Simulation summary

1. cubic boron monoarsenide(110) (space group F$\bar{4}$3m), 15.3 Å thick: PBE VBM depth below vacuum 5.08 eV
2. rhombohedral SnGeSeTe(11$\bar{2}$0) (space group R3m), 6.3 Å thick: LDA VBM depth below vacuum 4.76 eV